{"formula": "GaN6Sc5", "sg": "P4/mmm, tetragonal", "case": "lattice fixed to that of Sc5InN6", "xc": "PBEsol", "remark": "without LO-TO splitting", "highest zone-center phonon [cm⁻¹]": 633}
{"formula": "GeSi4Sn5", "sg": "R3m, rhombohedral", "xc": "PET-MAD-S 1.6 (machine-learned potential)", "lowest optical phonon at the zone centre (negative if imaginary) [cm⁻¹]": 27.67}
{"formula": "Al5GaN6", "sg": "R3, rhombohedral", "xc": "SevenNet-l3i5 (machine-learned potential)", "formation energy [eV per atom]": -1.30}
{"formula": "CaHgP", "sg": "P-62m, hexagonal", "xc": "PBE", "remark": "doubtful: it includes the strain energy of another functional's geometry", "formation energy [eV per atom]": -0.68}
{"formula": "Co3Cu", "sg": "I4/mmm, tetragonal", "xc": "PBE", "Drude plasma energy (along c) [eV]": 6.381, "resistivity times mean free path, ρλ (mean over directions) [10⁻¹⁶ Ω m²]": 6.373, "resistivity times mean free path, ρλ (in the basal plane) [10⁻¹⁶ Ω m²]": 6.462, "resistivity times mean free path, ρλ (along c) [10⁻¹⁶ Ω m²]": 6.201}
{"formula": "Mo2S3Se", "case": "isolated sheet, in-plane strain: +1.6%, biaxial", "xc": "Stillinger-Weber (force field)", "energy relative to the unstrained cell [meV/atom]": 5.756, "mean in-plane stress, positive in tension [N/m]": 1.907}
{"formula": "Pb4SSeTe2", "sg": "Pmm2", "case": "+0.8% biaxial strain in the (001) plane", "xc": "GFN1-xTB (tight binding)", "energy relative to the unstrained cell [meV/atom]": 1.589, "mean in-plane stress, positive in tension [GPa]": 1.162}
{"formula": "TaMo2GeSi5", "sg": "Cm", "xc": "r2SCAN", "volume [Å³ per atom]": 14.0}
{"formula": "MoReS8Sn2", "sg": "P3m1, trigonal", "case": "uniaxial [11-20] strain of +2.4%", "xc": "PBE+D3(BJ)", "volume [Å³ per atom]": 19.8}
{"formula": "F6K2MgMn", "sg": "C2/m, monoclinic", "xc": "PET-OMat-S+D3(BJ) (machine-learned potential)", "remark": "without LO-TO splitting", "highest zone-center phonon [cm⁻¹]": 461}
{"formula": "KLaO6Ru2", "sg": "P4/mmm, tetragonal", "case": "shear strain of +2.25% between the [100] and [001] directions", "xc": "MACE-MPA-0 (machine-learned potential)", "energy relative to the unstrained cell [meV/atom]": 1.238, "shear stress [GPa]": 1.382}
{"formula": "MnZnS2", "sg": "Cm", "xc": "RPBE", "remark": "doubtful", "hole mass (harmonic mean over directions) [m_e]": 0.971}
{"formula": "P4Ta", "sg": "P4/mmm, tetragonal", "xc": "r2SCAN", "remark": "doubtful", "density of states within about 0.4 eV of the Fermi level [states/eV per atom]": 0.338}
{"formula": "Al3AsSb2", "sg": "Imm2", "case": "-3% biaxial strain in the (001) plane, other dimensions held", "xc": "PBE", "remark": "doubtful", "mean electronic relative permittivity": 11.01}
{"formula": "ZrWO5", "sg": "I4mm", "xc": "PET-OMat-S (machine-learned potential)", "volume [Å³ per atom]": 20.1}
{"formula": "CoCu7In4", "sg": "P-3m1, trigonal", "xc": "r2SCAN", "theoretical band gap [eV]": 0.00}
{"formula": "Hf2O8SiW", "sg": "Pm, monoclinic", "case": "at 1.5 GPa", "xc": "r2SCAN", "longest distance from W to its first shell of neighbours [Å]": 2.080, "change in volume [%]": -0.579}
{"formula": "Fe2MnPt", "sg": "P-6m2, hexagonal", "xc": "PBE", "remark": "doubtful", "Drude plasma energy (along c) [eV]": 3.810, "resistivity times mean free path, ρλ (mean over directions) [10⁻¹⁶ Ω m²]": 6.786, "resistivity times mean free path, ρλ (in the basal plane) [10⁻¹⁶ Ω m²]": 6.165, "resistivity times mean free path, ρλ (along c) [10⁻¹⁶ Ω m²]": 8.498}
{"formula": "Ta2O5 (tantalum(V) oxide)", "sg": "Pmm2, orthorhombic", "xc": "LDA", "lattice constant a [Å]": 3.813, "lattice constant b [Å]": 7.243, "lattice constant c [Å]": 6.160, "density [g/cm³]": 8.626, "mean distance to the nearest neighbour [Å]": 1.925, "shortest distance from O to its first shell of neighbours [Å]": 1.912, "lab value": "Ta2O5 (phase not stated): density = 8.02 g/cm³"}
{"formula": "Ba2NbO6Ti", "sg": "P4/mmm, tetragonal", "xc": "PBE", "density [g/cm³]": 6.231, "mean distance to the nearest neighbour [Å]": 2.198, "lattice constant a [Å]": 4.085, "lattice constant c [Å]": 8.166, "mean distance from the Ba site to its 12 nearest neighbours [Å]": 2.889}
{"formula": "BeS5Zn4", "sg": "I-4m2, tetragonal", "xc": "PET-OMAD-S (machine-learned potential)", "volume [Å³ per atom]": 18.1}
{"formula": "O4Y2Zn", "sg": "R3m, rhombohedral", "xc": "PBE", "formation energy [eV per atom]": -2.85}
{"formula": "ZnSnO3 (zinc metastannate)", "sg": "R3m, rhombohedral", "case": "+2.4% (0001) biaxial strain", "xc": "PET-MAD-S 1.6+D3(BJ) (machine-learned potential)", "energy relative to the unstrained cell [meV/atom]": 9.649, "mean in-plane stress, positive in tension [GPa]": 5.616}
{"formula": "Ag3Ni3Sn2", "sg": "Pm, monoclinic", "xc": "PET-OMat-S (machine-learned potential)", "formation energy [eV per atom]": 0.01}